First-principles data

We ran LAK on BiCrBr₆ (C2) and found that its electron effective mass is 1.74 m_e.